| compound | space group | method | remark | electronic DOS in a window of about ±0.2 eV centered on the Fermi energy [states/eV per atom] | Fermi velocity averaged over the Fermi surface [10⁵ m/s] | electron spin polarization in an energy window around EF [%] | maximum site-projected spin moment [μB] |
|---|---|---|---|---|---|---|---|
| trigonal HfCrSb2 | P-3m1, no. 164 | PW91 | not the ground state | 0.606 | 3.969 | 32.16 | 3.450 |